crystal, symmetry, case, functional, remark, result, measured
MnFeHfSi2, I-4m2, -, PET-OMat-S (machine-learned potential), -, volume 14.0 Å³ per atom, -
Au2CO3, P21/m, -, DFT (r2SCAN), -, hole mass (harmonic mean over directions) 1.130 m_e, -
α-arsenic, -, -, rev-vdW-DF2, without LO-TO splitting, highest zone-center phonon frequency 238 cm⁻¹, "highest zone-centre phonon 257 cm⁻¹ (A1g mode, crystalline As, Raman spectroscopy)"
triclinic C18H10Cl2O2S2, P-1, under uniaxial strain of -1.2% in the [100] direction, PET-MAD-S 1.6+D3(BJ) (machine-learned potential), -, lowest optical phonon at the zone centre (negative if imaginary) 50.94 cm⁻¹, -